BSiAsN4 in R3, #146 by HSE06 hybrid DFT → volume 12.8 Å³/atom
Sr2PdAl2Ga in P-6m2, #187 by BLYP → volume 27.8 Å³/atom